Simulation summary

Sr2GaSbO6 [P4/mbm], V_Sr^{0}, periodic cell with 40 atoms; DFT-PBEsol (remark: doubtful: the moment doesn't fit the electron count, so bands are partly filled on this k-mesh); net spin moment of the cell: 1.14 μB; largest spin moment on one atom: 0.115 μB